We ran PBEsol on CdAu₂SiTe₄ (I-42m) and found that its theoretical density is 7.183 g/cm3, its average nearest-neighbor distance is 2.632 Å, its a is 6.284 Å, its c-axis length is 12.23 Å and its Au-site bond length averaged over the 4 nearest neighbours is 2.695 Å.

When the Fe-Ni-Os-Ir compound Fe₂Ni₂OsIr₇ (Cmm2) is calculated with HISS, the density of states within about 0.4 eV of the Fermi energy is 0.436 states/eV per atom, the spin polarization near the Fermi level is -0.64 % and the largest single-site spin moment (m_max) is 3.676 μB.

When C₆H₁₈Cr₂N₁₂ (R-3) (at 2 GPa) is calculated with r2SCAN+rVV10 (remark: without LO-TO splitting), the ω_max(Γ) is 3514 cm-1.

When Ti₂NbSSe₅ (P3m1) is calculated with HSE06 (remark: doubtful: it includes the strain energy of another functional's geometry), the formation energy from the elements is -1.19 eV atom⁻¹.

When ordered PtSe₁.₇₅Te₀.₂₅ (P3m1) is calculated with HSE06+D3(BJ), the mean atomic volume is 19.5 Å^3/atom.

When the Fe-Pd-Ni compound FePd₃Ni₁₂ (P4/mmm) is calculated with MACE-MPA-0 (machine-learned potential), the lowest zone-centre optic mode frequency (negative when imaginary) is 77.34 cm-1.

When the Nb-V-Cr compound Nb₂VCr (P4/mmm) is calculated with r2SCAN, the C44 is -4.48 GPa.

We ran PBEsol on ordered Mg₀.₂Cd₀.₄Hg₀.₄Te (Imm2) (remark: doubtful: the gap is so narrow that the bands may be inverted) and found that its hole conductivity effective mass (directional harmonic mean) is 0.084 mₑ.